Simulation summary

VASP (HSE06 single points, Freysoldt) run on vacancy on a four-coordinated site in HfO2 for Δμ(O) = −4.33 eV finished: structural relaxation energy associated with the first electron = 1.39 eV, E_bind = 0.000 eV